Calculated properties

| compound | case | functional | remark | weakening of adsorption relative to the clean surface (positive if weaker) [eV] |
|---|---|---|---|---|
| chd adsorbed on Mo(110) precovered with 2.3 acac per nm² | 1.75 nm² cell, acac: acetylacetonate, chd: 1,3-cyclohexadiene | optB88-vdW//rev-vdW-DF2 | the same calculation in rev-vdW-DF2 missed its lab check on clean surfaces; the layer has a lower arrangement that the search missed; the clean surface's cell may differ in width | 1.15 |
| N2 adsorbate on Ru(0001) with an existing adlayer of 1.9 C5H4Me per nm² | A = 1.59 nm² | RPBE//rev-vdW-DF2 | the same calculation in rev-vdW-DF2 missed its lab check on clean surfaces; the clean surface's cell may differ in width | 0.09 |